{"compound": "Ga dangling bond with N_3 back-bonding and an added F, near the HfO2-on-GaN(0001) interface", "system": "0.7 Å inside GaN from interface 1, HfO2/GaN on the (0001) Ga face", "method": "hybrid DFT (HSE06)", "remark": "one site in one model; the site was built around H, so may be tight; a lower structure may be missing; the passivant also bonds to other atoms; not checked against measurements", "binding energy of F relative to a free F atom (positive if bound), charge state 0 before and after binding [eV]": 5.77, "Eb vs. free F atom (EF = EV of GaN, positive when bound) [eV]": 2.89, "BE w.r.t. free F atom (positive = bound, midgap EF in GaN) [eV]": 4.49, "binding energy relative to an isolated F atom with the Fermi level at the conduction band minimum of GaN (positive = bound) [eV]": 5.77}
{"compound": "V_As+F near the interface of Al2O3 and In-terminated InAs(001)", "system": "2.0 Å below interface 1 on the InAs side, top Al2O3/cation-terminated InAs(001) interface", "method": "DFT (r2SCAN)", "remark": "one site in one model; a nearby site is lower; a lower state of another sort isn't counted; includes a wider rearrangement of the stack; the defect moves or rebonds away from this site; its depth differs with its charge; not checked against measurements", "binding energy of F relative to a free F atom (positive if bound), charge state +1 before and after binding [eV]": 3.93, "Eb vs. free F atom (EF = EV of InAs, positive when bound) [eV]": 4.46, "BE w.r.t. free F atom (positive = bound, midgap EF in InAs) [eV]": 4.46, "binding energy relative to an isolated F atom with the Fermi level at the conduction band minimum of InAs (positive = bound) [eV]": 4.46}
{"compound": "normal Si-Si bond with an extra F atom near the interface of SiO2 on the (001) face of relaxed Si0.5Ge0.5", "system": "z = 0.7 Å into Si0.5Ge0.5, with z = 0 at interface 2", "method": "hybrid DFT (HSE06)", "remark": "one site in one model; the passivant doesn't stay bonded at the defect; not checked against measurements", "BE w.r.t. free F atom (positive = bound, midgap EF in Si0.5Ge0.5) [eV]": 3.64, "binding energy relative to an isolated F atom with the Fermi level at the conduction band minimum of Si0.5Ge0.5 (positive = bound) [eV]": 4.10}
{"compound": "N dangling bond back-bonded to two Si with F added, near the interface of Si3N4 with the polar faces of GaN", "system": "2.7 Å deep in a-Si3N4 on Ga-face GaN (0001), interface 1", "method": "hybrid DFT (HSE06)", "remark": "one site in one model; the carrier is trapped on other atoms nearby; the site was built around H, so may be tight; a lower structure may be missing; not checked against measurements", "binding energy of F relative to a free F atom (positive if bound), charge state 0 before and after binding [eV]": 2.07}
{"compound": "an N dangling bond (backed by two Ga and one Al) with added F near the interface of Al2O3 on Al0.25Ga0.75N(0001)", "system": "1.3 Å into the Al0.25Ga0.75N from interface 2, the N face, (000-1), of Al0.25Ga0.75N against Al2O3", "method": "hybrid DFT (HSE06)", "remark": "one site in one model; the site was built around H, so may be tight; a lower structure may be missing; the passivant doesn't stay bonded at the defect; the defect moves or rebonds away from this site; not checked against measurements", "binding energy of F relative to a free F atom (positive if bound), charge state -1 before and after binding [eV]": 2.56, "BE w.r.t. free F atom (positive = bound, midgap EF in Al0.25Ga0.75N) [eV]": 2.56, "binding energy relative to an isolated F atom with the Fermi level at the conduction band minimum of Al0.25Ga0.75N (positive = bound) [eV]": 4.24}
{"compound": "O vacancy with added F near the Al2SiO5/GaN(0001) interface", "system": "0.8 Å deep in a-Al2SiO5 on Ga-face GaN (0001), interface 1", "method": "hybrid DFT (HSE06)", "remark": "one site in one model; not checked against measurements", "binding energy of F relative to a free F atom (positive if bound), charge state +1 before and after binding [eV]": 6.12, "binding energy relative to an isolated F atom with the Fermi level at the conduction band minimum of GaN (positive = bound) [eV]": 5.64}
{"compound": "near-interface Si DB (three Si back bonds) with extra F in HfSiO4/Si(001)", "system": "0.6 Å deep in Si, interface 2, bottom Si(001)/HfSiO4 interface", "method": "hybrid DFT (HSE06)", "remark": "one site in one model; the site was built around H, so may be tight; a lower structure may be missing; not checked against measurements", "binding energy of F relative to a free F atom (positive if bound), charge state 0 before and after binding [eV]": 5.65, "dissociation energy to release a free F atom with the Fermi level at the VBM of Si (positive if bound) [eV]": 5.56, "energy gained on binding a free fluorine atom when the Fermi level lies at silicon mid-gap [eV]": 5.65, "F detachment energy to a free atom (electron chemical potential at the Si conduction band bottom, positive if bound) [eV]": 5.38}
{"compound": "regular Sn-Al bond with added F near the interface of amorphous Al2O3 on SnO(001)", "system": "z = 0.7 Å into SnO, with z = 0 at interface 1", "method": "HSE06+D3(BJ)", "remark": "one site in one model; the passivant doesn't stay bonded at the defect; not checked against measurements", "Eb vs. free F atom (EF = EV of SnO, positive when bound) [eV]": 4.22, "BE w.r.t. free F atom (positive = bound, midgap EF in SnO) [eV]": 4.34, "binding energy relative to an isolated F atom with the Fermi level at the conduction band minimum of SnO (positive = bound) [eV]": 4.46}